Simulation summary

PBE0 run on tapiolite iron(II) tantalate finished: magnetization M = 0.44 μB/atom
r2SCAN meta-GGA run on Ba2Pt3AgSn4 [P-4m2, No. 115] finished: average volume per atom = 24.7 A^3/atom
DFT (PBEsol) run on La5Ag4Cd [P4/mmm] finished: enthalpy of formation = -0.24 eV atom⁻¹
MACE-MPA-0 (machine-learned potential) run on Au4CuIn [F-43m, No. 216] finished: lowest optical phonon frequency at Γ (imaginary shown as negative) = -64.69 cm⁻¹
r2SCAN meta-GGA run on Sc4AsTe2Se [I4/mmm, No. 139] finished: average volume per atom = 23.4 A^3/atom
DD-r2SCANH run on MgLa2Te4 [R-3m, No. 166] finished: calculated VBM–CBM gap = 2.14 eV
PET-OMAD-S (machine-learned potential) run on SrPdIn3Ga [Cm, No. 8], uniaxial ε_[010] = -1.5%, ε⊥ = 0 finished: strain energy per atom = 1.493 meV atom⁻¹, uniaxial stress (+ tensile, − compressive) = -1.420 GPa
DFT (PBEsol) run on HoInSe2 [R-3m] (remark: doubtful) finished: D(E) averaged from about 0.2 eV below to about 0.2 eV above EF = 1.773 states/eV per atom